First-principles data

GeSi3O8 (P2/m), neutral V_Ge defect, supercell of 48 atoms by TPSS (remark: doubtful: the moment doesn't fit the electron count, so bands are partly filled on this k-mesh) → total spin moment per cell 3.283 μ_B, maximum local spin moment 0.318 μ_B
Sb2SSeTe (P2_1/m), isolated sheet, 1L by PBE+D3 → orientationally averaged effective hole mass (harmonic average) 0.368 m_e